Calculated properties

Q: What does r2SCAN+rVV10 give for tetragonal ZnAu2Pt (P4mm)?
A: The DOS near EF (about ±0.4 eV) is 0.286 states/eV per atom.

Task: estimate the DFT-PBEsol result for Ru5Ge (P2/m).
Answer: DOS near EF (about ±0.4 eV) 1.056 states/eV per atom

Task: estimate the DFT-PBEsol result for the neutral hydrogen interstitial in hexagonal ZrCo6Si4 (P-6m2) (supercell size: 33 atoms).
Answer: DOS near EF (about ±0.4 eV) 0.634 states/eV per atom

Task: estimate the DFT-HSE06 result for Ni substituting for Co (6-fold site) in Ta6Co7 (R-3m) (1 in 28).
Answer: DOS near EF (about ±0.4 eV) 0.565 states/eV per atom

Q: What does N12 give for orthorhombic AgLaCaSi3 (Fmmm)?
A: The DOS near EF (about ±0.4 eV) is 0.376 states/eV per atom.

Task: estimate the DFT-r2SCAN result for a neutral vacant zinc site in cubic Zn2Ni6C (Fm-3m) (supercell size: 36 atoms).
Answer: DOS near EF (about ±0.4 eV) 0.801 states/eV per atom

Q: What does DFT (LDA) give for a neutral vacant yttrium site (3-fold site) in tetragonal Y8Ge5S (I-4) (supercell size: 28 atoms)?
A: The DOS near EF (about ±0.4 eV) is 0.503 states/eV per atom.

Q: What does DFT-PBEsol give for orthorhombic CoNbTe2 (Cmce)?
A: The DOS near EF (about ±0.4 eV) is 0.853 states/eV per atom.

Q: What does HSEsol give for neutral tin on the calcium site in tetragonal SnGa4Zn3Ca2 (P-4m2) (supercell size: 30 atoms)?
A: The DOS near EF (about ±0.4 eV) is 0.204 states/eV per atom.

Q: What does WC give for neutral scandium on the zinc site (site 1 of 3) in tetragonal Zn3Au4Sc (P4/mmm) (supercell size: 32 atoms)?
A: The DOS near EF (about ±0.4 eV) is 0.435 states/eV per atom.

Q: What does HSEsol give for monoclinic PdIrLa4Te2 (P2/m)?
A: The DOS near EF (about ±0.4 eV) is 0.521 states/eV per atom.

Q: What does DFT-PBEsol give for monoclinic Ir2NiV3 (C2/m)?
A: The DOS near EF (about ±0.4 eV) is 0.925 states/eV per atom and the formation energy referenced to the P4/mmm phases of VIr and VNi is -28.21 meV per atom.

Q: What does DFT-HSE06 give for hafnium-site lead (6-fold site) in tetragonal Hf3Si2 (P4/mbm) (sublattice concentration 1/18)?
A: The DOS near EF (about ±0.4 eV) is 0.448 states/eV per atom.

Q: What does BLYP give for cubic AlCo2Ge (Fm-3m)?
A: The DOS near EF (about ±0.4 eV) is 0.488 states/eV per atom, the spin polarization ratio near the Fermi energy is 16.36 % and the maximum site-projected spin moment is 0.621 μB.

Q: What does BEEF-vdW give for a neutral vacant yttrium site in tetragonal AuNi4Y2As3 (P-4m2) (supercell size: 30 atoms)?
A: The DOS near EF (about ±0.4 eV) is 0.625 states/eV per atom.

Task: estimate the r2SCAN+SOC result for indium-site mercury in tetragonal InPdCa2 (P4/mmm) (sublattice concentration 1/8).
Answer: DOS near EF (about ±0.4 eV) 0.482 states/eV per atom